Calculated properties

Formula  Case  Method  Remark  Result
α-cristobalite SiO2(101) surface with 4.9 Si-H groups per nm²  reaction Mo(CO)6 → Mo(CO)5* + CO, surface cell area 1.63 nm², p = 10 Pa  transition-state theory on optB88-vdW//r2SCAN+rVV10  r2SCAN+rVV10 missed its lab check on sticking probabilities; a lower path may exist; the saddle may be that of another motion  log10 of the net turnover frequency in s⁻¹ at 150 °C, neglecting competing reactions -12.2; log10 of the net turnover frequency in s⁻¹ at 250 °C, neglecting competing reactions -9.7; log10 of the net turnover frequency in s⁻¹ at 350 °C, neglecting competing reactions -8.0; log10 of the net turnover frequency in s⁻¹ at 450 °C, neglecting competing reactions -6.7
bare TiN(100)  tricarbonyl(trimethylenemethane)ruthenium adsorbed on a full inhibitor layer of iodoethane (bound by EtI → C2H5* + I*; 1.7 per nm²), less one molecule per cell,, 1.78 nm² cell  r2SCAN+rVV10  not checked against measurements; a better pose may have been missed; its electronic state is in doubt  molecular adsorption energy (negative if bound) -1.16 eV